At the r²SCAN level, a random zinc-blende Zn0.833Be0.167Se alloy shows an average Bader charge on Zn of 0.84 e, an average Bader charge on Be of 1.64 e and an average Bader charge on Se of -0.97 e. At the scalar-relativistic PBE0 level, an isolated pair of neutral O and Au atoms (lowest electronic state found, classical scattering by the repulsive part of the potential, by centre-of-mass energy) (remark: not checked against measurements) shows a transport cross section at 100 eV of 2.99 Å², a transport cross section at 300 eV of 1.85 Å², a transport cross section at 1000 eV of 0.971 Å² and a transport cross section at 3000 eV of 0.473 Å². According to ωB97M-V//ωB97X-D3(BJ), the gas-phase dissociation AlCl(OiPr)⁻ → Al(OiPr) + Cl⁻ (remark: not checked against measurements) has a ΔE of dissociation at 0 K of 1.33 eV. According to HSE06 + Boltzmann transport with a constant mean free path, La₂Al₂I (P6₃/mmc) (r2SCAN structure) (remark: the same calculation in r2SCAN missed its lab check; without dispersion, so weakly bound layers or chains may lie too far apart; the mean Hall coefficient's sign depends on the scattering that is assumed; so anisotropic that a polycrystal's value can lie far from the mean) has a normal Hall coefficient at 295 K (low field along a, negative for n-type conduction) of 2.01 ×10⁻¹⁰ m³/C, a 295 K low-field ordinary Hall coefficient (B along c, electrons negative, holes positive) of -3.01 ×10⁻¹⁰ m³/C and a low-field ordinary Hall constant at 295 K, averaged over field directions (positive if hole-like) of 0.337 ×10⁻¹⁰ m³/C. According to r²SCAN-D4/SMD//B3LYP-D4, the aqueous oxidation of the Si-Si bond of Si(SiH3)(OH)2-SiH3 (a cluster model of silicon) by H2O2 with H3O⁺ (3 further explicit waters, etchant at 1 mol/L, its parts already together, multistep oxidation) (remark: this method missed its lab check) has a G_rel of the reactant complex (RC) at 25 °C, with the infinitely separated reactants set to zero of 1.3 kJ mol⁻¹, a relative Gibbs energy of the intermediate adduct (25 °C, separated reactants taken as zero) of 48.4 kJ mol⁻¹, a relative free energy ΔG of transition state 2 (3 H transfers accompanying Si–O formation and rupture of Si–Si and O–O) at 25 °C with the separated reactants taken as zero of 50.7 kJ mol⁻¹ and a relative Gibbs energy of the post-reaction complex (25 °C, separated reactants as zero) of -534.1 kJ mol⁻¹. At the scalar-relativistic r²SCAN level, an isolated system of one neutral magnesium atom and one neutral zinc atom (lowest electronic state found, relative to the separate atoms) (remark: not checked against measurements) shows a V(r = 0.5 Å) of 716.5 eV, a V(r = 0.6 Å) of 415.9 eV, a V(r = 0.7 Å) of 254.2 eV, a V(r = 0.8 Å) of 153.2 eV, a V(r = 0.9 Å) of 92.96 eV and a V(r = 1 Å) of 58.26 eV. At the PBE0-D3(BJ) level, gaseous PH2Et shows a dipole moment of the molecule, μ of 1.33 D, a HOMO eigenvalue of -7.12 eV, a calculated HOMO/LUMO gap, ΔE_H-L of 6.87 eV, a ZPE correction to the electronic energy of 218.7 kJ mol⁻¹, a standard molar entropy S°_m(298 K) of 289 J/(mol K) and a wavenumber of the strongest IR-active mode in the harmonic approximation of 2385 cm^-1. At the harmonic transition-state theory on r²SCAN+rVV10//rev-vdW-DF2 level, AlF₃* → AlF₂* + F* on Mo(321) (remark: the same calculation in rev-vdW-DF2 missed its lab check on barriers) shows a log10 k_fwd (s⁻¹) at 200 °C of 9.1, a log10 k_fwd (s⁻¹) at 300 °C of 9.8, a log10 k_fwd (s⁻¹) at 400 °C of 10.3, a common logarithm of the rate constant of the back reaction in s⁻¹ per site, at 300 °C and unit coverages of 7.6 and a log10 of the reactive sticking probability at 300 °C of 0.0. At the LAK on r²SCAN geometries level, a Zn atom (with a share of the trapped electrons; neighbours O at 1.94, 2.03 and 2.13 Å; nearest metal Zn at 2.40 Å; 3.83 Å from the defect) at an O vacancy holding one H (charge -1; as H on metal; the missing O was bonded to 2 In and 2 Zn; nearest metals Zn at 1.8 Å, In at 2.0 Å, In at 2.3 Å, Zn at 2.4 Å and Zn at 3.3 Å) in a-InZnO (In:Zn = 1:3) (remark: such values missed their lab check; a learned potential made the glass; it may ionize in a larger cell; metals trap two of the electrons, and in HSE06 such forms are almost never as stable as charge +1) shows a zinc-67 quadrupolar coupling C_Q of 17.2 MHz and a quadrupolar asymmetry parameter η_Q of 0.33. At the PBEsol + defect scattering theory level, S on Ag's site in Ag (Fm-3m) shows a specific residual resistivity (dilute limit) of 9.71 μΩ cm per at.%. According to ωB97M-V/SMD//B3LYP-D4, the aqueous Ga(OH)₂(H₂O)-AsH₂ + HBr reaction (Ga–As cleavage, GaAs cluster model) (3 further explicit waters, etchant at 1 mol/L, its parts already together, a path on which the metal first binds the new group) (remark: this method missed its lab check; includes the metal's uptake of water; the metal may hold too few waters) has an E_elec(PC) rel. to isolated reactants of -79.8 kJ mol⁻¹. At the harmonic transition-state theory on rev-vdW-DF2 level, scission of surface-bound CH₃NCH(O)O into surface-bound CH₃N and HCOO on Cu(111) (remark: this method missed its lab check on barriers) shows a log10 k_fwd (s⁻¹) at 200 °C of 9.3, a log10 k_fwd (s⁻¹) at 300 °C of 10.0, a log10 k_fwd (s⁻¹) at 400 °C of 10.5 and a common logarithm of the rate constant of the back reaction in s⁻¹ per site, at 300 °C and unit coverages of -1.1. According to PBE0-D3(BJ)//ωB97X-D3(BJ), the gas-phase dissociation MoOFCl → MoOCl + F (remark: not checked against measurements) has a bond dissociation energy D_0 of 5.51 eV. At the r²SCAN level, an O atom (neighbours Ga at 1.80 Å (which has 4 O), Ga at 1.86 Å (4 O), Zn at 2.00 Å (4 O); 2.24 Å from the defect) at an O vacancy (charge +1; the missing O was bonded to 1 Ga and 2 Zn; nearest metals Zn at 1.6 Å, Zn at 2.0 Å, Ga at 2.8 Å, Ga at 3.2 Å and Ga at 3.4 Å) in a-GaZnO (Ga:Zn = 1:1) (remark: a learned potential made the glass; this form is never the stable one in HSE06) shows an integrated s spin density within the atom's PAW sphere of 0.006 electrons and a p-electron spin moment of the atom within its PAW sphere of 0.035 electrons. According to rev-vdW-DF2, the surface reaction HCl* + O* → OH* + Cl* on the Si-terminated NbSi₂(101̄2) surface (remark: the surface itself rearranges) has a Cl-H separation at the saddle point for the dissociating bond of 1.54 angstrom, a H···O distance in the TS geometry (bond making) of 1.26 angstrom, an abs(ν_imag) at the TS, rigid slab of 584 cm^-1, a Bader charge on the adsorbate in the transition state (net) of -1.45 e and a zero-point vibrational energy correction to the forward reaction barrier of -0.04 eV. According to PBEsol on r²SCAN+rVV10 geometries, an unsupported 6-cation-layer HfO₂ (001) slab cleaved from the monoclinic P21/c phase (2×1 cell, bare, doped with 2 N for O and 1 O vacancy per 53 Å² cell, dopants in the outermost cation layer) (remark: the same calculation in r2SCAN+rVV10 missed its lab check) has an E_seg relative to the film center (negative favors segregation) of -0.734 eV per N. According to scalar-relativistic Hartree-Fock, an isolated system of one neutral krypton atom and one neutral palladium atom (lowest electronic state found, relative to the separate atoms) (remark: not checked against measurements) has a V(r = 1.3 Å) of 50.18 eV, a V(r = 1.4 Å) of 33.01 eV, a V(r = 1.5 Å) of 21.79 eV, a V(r = 1.6 Å) of 14.37 eV, a V(r = 1.8 Å) of 6.215 eV and a V(r = 2 Å) of 2.713 eV. At the r²SCAN+rVV10//rev-vdW-DF2 level, an adsorbate layer of CH on Mo₃Si(110) with Si termination (1.35 nm² cell) (remark: not checked against measurements) shows an average formation energy per adsorbed species at 0.7 per square nanometre, relative to CH₄ and H₂ in the gas phase of 1.47 eV, an average formation energy per adsorbed species at 3.0 per square nanometre, relative to CH₄ and H₂ in the gas phase of 1.46 eV, an average formation energy per adsorbed species at 5.9 per square nanometre, relative to CH₄ and H₂ in the gas phase of 1.49 eV, an average formation energy per adsorbed species at 8.9 per square nanometre, relative to CH₄ and H₂ in the gas phase of 1.58 eV and an average formation energy per adsorbed species at 11.8 per square nanometre, relative to CH₄ and H₂ in the gas phase of 1.66 eV. At the LAK on r²SCAN geometries level, an O atom (bonded to 2 In, 1 Ga and 1 Zn; to 3 In and 1 Zn without the defect; 2.68 Å from the defect) at an O vacancy holding one H (charge -1; as H on metal; the missing O was bonded to 3 In and 1 Zn; nearest metals Zn at 1.8 Å, In at 2.2 Å, In at 2.7 Å, In at 2.8 Å and In at 3.4 Å) in amorphous oxide with a metal composition of In:Ga:Zn = 2:1:1 (remark: such values missed their lab check; a learned potential made the glass; it may ionize in a larger cell; metals trap two of the electrons, and in HSE06 such forms are almost never as stable as charge +1; the sign means little, as η is near 1) shows a nuclear quadrupole coupling constant C_Q of ¹⁷O of 1.86 MHz. According to ωB97X-D3(BJ), gaseous NBr3 (name: nitrogen tribromide) has a distance from the nitrogen centre to a ligand bromine atom of 1.888 angstrom and a θ_Br-N-Br of 109 deg. According to transition-state theory on RPBE//r²SCAN+rVV10, the etch step *PtCl2 + *Cl → PtCl3(g) (the Pt is an adatom, and takes Cl from the terrace) on Pt(111) with 5.6 Cl per nm² on its terrace (1.07 nm² cell) (remark: not checked against measurements; its electronic state is in doubt; the products lie above the transition state) has a base-10 logarithm of the rate constant over the barrier, in s⁻¹, at 25 °C of 5.2, a base-10 logarithm of the rate constant over the barrier, in s⁻¹, at 250 °C of 8.3 and a base-10 logarithm of the rate constant over the barrier, in s⁻¹, at 600 °C of 9.9. At the ωB97M-V//ωB97X-D3(BJ) level, the gas-phase dissociative ionization e⁻ + Ag(OH) → Ag + OH⁺ + 2 e⁻ (remark: not checked against measurements) shows a 0 K thermochemical limit for the reaction of 15.42 eV. At the ωB97M-V/SMD//B3LYP-D4 with 12 explicit outer waters level, aqueous-phase [NbO(O₂)₂(H₂O)₂]− (roughly pentagonal bipyramidal, singlet, ligand bound by 4 O; ligand, in any protonation state: peroxide) shows a total IAO charge on the outer water molecules of -0.15 e. At the r²SCAN with semicore states level, an O atom (bonded to 3 In and 1 Ga at 1.85 to 2.43 Å) in a-InGaO (In:Ga = 1:1) (defect-free, quenched sample 4) (remark: such values missed their lab check; a learned potential made the glass) shows a nuclear quadrupole coupling constant C_Q of ¹⁷O of -3.03 MHz. At the PBEsol on HSE06 geometries level, La on Zr's site in HfZrO4 (Pc) (polar orthorhombic phase, Hf and Zr in alternate (001) planes, charge 0, spin 1/2, about C1 symmetry, nucleus: Hf with 7 O at 2.02 to 2.27 Å, 4.02 Å from the atom with the most spin) (remark: a lower, rearranged state exists; the isotropic part lacks core polarization) shows an isotropic hyperfine coupling constant of ¹⁷⁷Hf of 9.30 MHz and an axial part (A∥ − A_iso)/2 of the ¹⁷⁷Hf hyperfine tensor of 5.15 MHz. At the HSE06 (partly with r²SCAN force constants) + T-matrix and Boltzmann transport level, a calcium dopant on a gallium site in ZnInGaO₄ (R3m) (ordered model, charge -1, no free-carrier scattering, 1e20 defects/cm³, averaged over directions) (remark: the same calculation in r2SCAN missed its lab check on dopants that give free carriers; the defect's scattering is probably a little low; the real, disordered material conducts heat much less well) shows a LTC at 300 K with a 20 nm boundary MFP of 5.42 W/m·K, a LTC at 300 K with a 100 nm boundary MFP of 9.51 W/m·K and a LTC at 300 K with a 1000 nm boundary MFP of 16.0 W/m·K. At the ωB97M-V//ωB97X-D3(BJ) level, MoCl₅ + H₂O₂ → Mo(OOH)Cl₄ + HCl (gas-phase protonolysis) shows an Eckart-barrier tunneling enhancement factor at the highest saddle point at 100 °C of 1.6, an Eckart-barrier tunneling enhancement factor at the highest saddle point at 200 °C of 1.3, an Eckart-barrier tunneling enhancement factor at the highest saddle point at 300 °C of 1.2 and an Eckart-barrier tunneling enhancement factor at the highest saddle point at 400 °C of 1.2. At the HSE level, H_i near the interface of nitrided SiO₂ with polar-face 4H-SiC (3.5 Å into the amorphous SiO2 from interface 1, the Si face, (0001), of 4H-SiC against nitrided SiO2, bonded to 1 O at charge +1, bonded to 1 Si at charge -1) (remark: one site in one model; a metastable level; its depth differs with its charge; this method missed its lab check) shows a Fermi level above the 4H-SiC VBM at which charge states +1 and 0 have equal formation energy of 3.02 eV, a thermodynamic charge-transition level ε(+1/0) below the conduction-band minimum of 4H-SiC of 0.12 eV, a +1/0 CTL referenced to the VBM of amorphous SiO₂ of 5.54 eV and an E_CBM(a-SiO₂) − ε(+1/0) of 1.93 eV. According to rev-vdW-DF2//r²SCAN+rVV10, methanethiol adsorbed on amorphous Si3N4 with 4.3 NH2 and 4.3 NH per nm² (1.16 nm² cell) (remark: not checked against measurements; one patch of a glass that a learned potential made; the slab has a lower form) has an energy change on adsorption of the intact molecule (negative if bound) of -0.58 eV. According to ωB97M-V//PBE0-D3(BJ), the gas-phase reaction TiH(NMe2)3 → TiH(NMe2)2 + NMe2 (remark: not checked against measurements; unsure, as CCSD(T) disagrees) has a ΔH_diss(298 K) of the bond of 329.3 kJ mol⁻¹, a Gibbs free energy change of the reaction at 298 K and 1 bar of 269 kJ mol⁻¹, a Gibbs free energy change of the reaction at 500 K and 1 bar of 228 kJ mol⁻¹ and a Gibbs free energy change of the reaction at 700 K and 1 bar of 188 kJ mol⁻¹. According to LDA on r²SCAN+rVV10 geometries, a free-standing (0001) film of 8 cation layers cut from α (corundum, R-3c) Al2O3 (indexed on a 4.8 × 4.8 × 13.0 Å cell, with 3 H2O taken up on each face per 20 Å² cell) (remark: not checked against measurements; sensitive to the arrangement of H) has a size of the vacuum-level shift from one face to the other of 0.01 eV. At the r²SCAN+rVV10 level, a Cl atom (bonded to Al, and to Ni of the surface) of intact adsorbed AlCl3 on bare NiSi(010), in the setting Pnma, whose b is the shortest axis (coverage 0.89 per nm²) (remark: the thin slab distorts; the surface is metastable, as it has a lower form) shows a bond length d(Cl-Al) of 2.21 angstrom, a Cl–Ni(surf) bond length of 2.38 angstrom and a height z (z = 0 at the top heavy atom of the adsorbate-free surface) of 2.3 angstrom.